Within r2SCAN+U, Ca2CrNbO6 [I4/m] is found to have a nearest neighbours (Cr–O) of 1.96 Å, a nearest neighbours (Nb–O) of 1.97 Å and a nearest neighbours (Ca–O) of 2.44 Å.